Calculated properties

According to DFT-r2SCAN, EuLuN2 (P4/mmm, no. 123) has a net magnetic moment of 1.50 μB per atom.

At the DFT-r2SCAN level, BaSrBe4As4 (Cmmm) shows a formation energy of -0.76 eV per atom.

According to r2SCAN+rVV10, Ag2YBiS4 (R-3m) has a density of 6.21 g/cm³, an energy above competing phases of 14 meV/atom and a cohesive energy of 4.13 eV/atom.

At the DFT-r2SCAN level, NpP2 (I4mm, no. 107) shows a volume of 19.9 Å³ per atom.

At the DFT-r2SCAN level, CrReB (Ima2, no. 46) shows a formation energy of -0.27 eV per atom.

According to r2SCAN+rVV10, Ba2Ag2C3S3 (R-3m) has a theoretical band gap of 0.15 eV.

According to DFT-r2SCAN, V2SI2 (Fddd, no. 70) has a volume of 27.1 Å³ per atom.

According to DFT-r2SCAN, Ta2VPN (Cmcm, no. 63) has a bulk modulus of 241 GPa.

At the r2SCAN+D4 level, CH2SCl4 (P-1, no. 2) shows a formation energy of -0.27 eV per atom.

According to DFT-r2SCAN, KAu4Sn2 (I-4c2, no. 120) has a formation energy of -0.23 eV per atom.

At the DFT-PBE level, CaSi(BO3)2 (Ibam, no. 72) shows a theoretical band gap of 4.77 eV.

According to DFT-r2SCAN, K2NiAs2 (Cmcm, no. 63) has a formation energy of -0.53 eV per atom.

At the PBE0 level, K2SnF6 (Fm-3m, no. 225) shows a net magnetic moment of 0.00 μB per atom.

According to DFT-r2SCAN, Li11Bi2I5 (R3m, no. 160) has a density of 3.64 g/cm³, an energy above competing phases of 35 meV/atom and a cohesive energy of 2.58 eV/atom.

According to DFT-r2SCAN, RbCuAlF6 (P4mm, no. 99) has a volume of 13.9 Å³ per atom.

According to DFT-r2SCAN, LiNiO2 (Imma, no. 74) has a volume of 8.3 Å³ per atom.